Formula	Symmetry	Case	expt.	Theory	Result
RbAuCl4	C2/c	Cd substituting for Au, 1 in 6	-	HSE06	a-axis lattice constant 12.81 Å; lattice parameter b 6.005 Å; unit cell dimension c 10.21 Å; average bond length at the dopant site (4 nearest neighbors) 2.429 Å; volume change per atom 0.069 %
Ga4AsSb3	Cm	substitutional aluminum impurity at the gallium site (site 2 of 6), 12.5% Al substitution	-	HSE06	a-axis lattice constant 14.78 Å; lattice parameter b 8.529 Å; unit cell dimension c 7.372 Å; average bond length at the dopant site (4 nearest neighbors) 2.586 Å; volume change per atom 0.075 %
BaCrO4	I41/amd	Sr substituting for Ba, 1 in 6	-	r2SCAN	a-axis lattice constant 7.837 Å; unit cell dimension c 6.807 Å; average bond length at the dopant site (8 nearest neighbors) 2.658 Å; volume change per atom -1.926 %
In7GaTe2Se6	P3m1	-	-	r2SCAN+D3(BJ)	a-axis lattice constant 4.066 Å; unit cell dimension c 34.14 Å
Ba2CaAl2P4	C2/m	substitutional strontium impurity at the barium site, 8.33% Sr substitution	-	HSE06	a-axis lattice constant 15.62 Å; lattice parameter b 4.016 Å; unit cell dimension c 7.577 Å; average bond length at the dopant site (14 nearest neighbors) 3.571 Å; volume change per atom -0.512 %
Ni2In2Bi	P3m1	-	-	r2SCAN	a-axis lattice constant 4.456 Å; unit cell dimension c 5.566 Å
Zr3NbO	Pm-3m	-	-	r2SCAN	a-axis lattice constant 4.487 Å
GeGa2O4	Ama2	substitutional tin impurity at the gallium site, 1/12 substitution	-	HSE06	a-axis lattice constant 8.217 Å; lattice parameter b 10.10 Å; unit cell dimension c 5.105 Å; average bond length at the dopant site (4 nearest neighbors) 2.083 Å; volume change per atom 1.241 %
delafossite PdCoO2	R-3m	substitutional ruthenium impurity at the palladium site, 1/7 substitution	-	r2SCAN	a-axis lattice constant 2.825 Å; unit cell dimension c 17.78 Å; average bond length at the dopant site (2 nearest neighbors) 1.972 Å; volume change per atom 0.135 %
ScNbO4	Cmmm	-	-	PBEsol	a-axis lattice constant 6.647 Å; lattice parameter b 6.833 Å; unit cell dimension c 3.110 Å; theoretical density 4.745 g/cc; mean nearest-neighbor separation 1.992 Å; average distance from Nb to its 6 nearest neighbors 1.992 Å
TaV2SnS8	P2/m	Al substituting for V (site 2 of 2), 1 in 4	-	r2SCAN+D3(BJ)	a-axis lattice constant 6.082 Å; lattice parameter b 3.461 Å; unit cell dimension c 11.47 Å; average bond length at the dopant site (6 nearest neighbors) 2.427 Å; volume change per atom 1.229 %
wurtz-kesterite Li2ZnSnS4	-	-	-	r2SCAN	a-axis lattice constant 6.393 Å; lattice parameter b 6.732 Å; unit cell dimension c 10.21 Å
Cd3ZnSe3Te	Cm	-	-	HSE06	a-axis lattice constant 16.07 Å; lattice parameter b 4.329 Å; unit cell dimension c 7.531 Å; theoretical density 5.498 g/cc; mean nearest-neighbor separation 2.597 Å; interaxial angle β in the conventional cell 117.8 deg
pyrite-type PdSe2	-	substitutional lead impurity at the palladium site, 12.5% Pb substitution	-	r2SCAN	a-axis lattice constant 6.358 Å; average bond length at the dopant site (6 nearest neighbors) 2.980 Å; volume change per atom 5.953 %
UBiTe	P4/nmm	-	a = 4.434, c = 9.157 Å (ZrSiS type)	PBEsol	a-axis lattice constant 4.348 Å; unit cell dimension c 8.932 Å; theoretical density 11.30 g/cc; mean nearest-neighbor separation 3.116 Å; shortest interatomic distance 3.074 Å
YBiV2O8	I-4m2	-	-	HSE06	a-axis lattice constant 7.220 Å; unit cell dimension c 6.336 Å
Sc2Co3Pt	R-3m	-	-	PBEsol	a-axis lattice constant 4.798 Å; unit cell dimension c 12.69 Å
HgO	C2	-	HgO (montroydite, orthorhombic, Pnma): density 11.14 g/cm³	r2SCAN+D3(BJ)	a-axis lattice constant 6.207 Å; lattice parameter b 3.585 Å; unit cell dimension c 8.745 Å; theoretical density 11.09 g/cc; mean nearest-neighbor separation 2.063 Å; average distance from Hg to its 2 nearest neighbors 2.063 Å
Ag2SnSe3	Fdd2	Mn substituting for Ag (site 1 of 3), 1 in 8	-	PBEsol	a-axis lattice constant 8.471 Å; lattice parameter b 25.53 Å; unit cell dimension c 11.89 Å; average bond length at the dopant site (4 nearest neighbors) 2.481 Å; volume change per atom -0.035 %
Au5Zn4Ge	P4/mmm	-	-	PBEsol	a-axis lattice constant 3.204 Å; unit cell dimension c 15.40 Å; theoretical density 13.85 g/cc; mean nearest-neighbor separation 2.727 Å; shortest interatomic distance 2.712 Å
Nb3Ru	Fm-3m	-	-	r2SCAN	a-axis lattice constant 6.431 Å
La8As4PSe3	R-3m	-	-	r2SCAN	a-axis lattice constant 8.697 Å; unit cell dimension c 21.28 Å
C15 TaCo2	-	substitutional niobium impurity at the cobalt site, 1/16 substitution	-	r2SCAN	a-axis lattice constant 6.825 Å; average bond length at the dopant site (6 nearest neighbors) 2.469 Å; volume change per atom 3.082 %
GdTaO4	P2/c	W substituting for Gd, 1 in 4	-	PBEsol	a-axis lattice constant 5.038 Å; lattice parameter b 5.682 Å; unit cell dimension c 5.263 Å; average bond length at the dopant site (8 nearest neighbors) 2.387 Å; volume change per atom 0.765 %
L12 Pt3In	Pm-3m	substitutional yttrium impurity at the indium site, 25% Y substitution	-	r2SCAN	a-axis lattice constant 4.040 Å; average bond length at the dopant site (12 nearest neighbors) 2.880 Å; volume change per atom 1.615 %
Ti4InGeC2	P-6m2	-	-	r2SCAN	a-axis lattice constant 3.110 Å; unit cell dimension c 13.52 Å
Ba4Ag3Cu	Pmm2	-	-	r2SCAN	a-axis lattice constant 4.692 Å; lattice parameter b 4.832 Å; unit cell dimension c 12.53 Å
BaGaTaO5	C2/c	substitutional lead impurity at the gallium site, 1/4 substitution	-	r2SCAN	a-axis lattice constant 7.131 Å; lattice parameter b 9.602 Å; unit cell dimension c 7.643 Å; average bond length at the dopant site (4 nearest neighbors) 2.177 Å; volume change per atom 3.598 %
rock-salt InN	Fm-3m	Cd substituting for In, 1 in 16	-	r2SCAN	a-axis lattice constant 4.660 Å; average bond length at the dopant site (6 nearest neighbors) 2.401 Å; volume change per atom 0.332 %
HgCr2Se4	I41/amd	Al substituting for Hg, 1 in 4	-	r2SCAN	a-axis lattice constant 7.626 Å; unit cell dimension c 10.80 Å; average bond length at the dopant site (4 nearest neighbors) 2.442 Å; volume change per atom -1.071 %
CdS	Cm	substitutional mercury impurity at the cadmium site (site 6 of 6), 1/18 substitution	-	r2SCAN	a-axis lattice constant 7.207 Å; lattice parameter b 4.161 Å; unit cell dimension c 20.49 Å; average bond length at the dopant site (4 nearest neighbors) 2.568 Å; volume change per atom 0.155 %
TiWAl6	C2/m	-	-	r2SCAN	a-axis lattice constant 9.205 Å; lattice parameter b 3.778 Å; unit cell dimension c 7.627 Å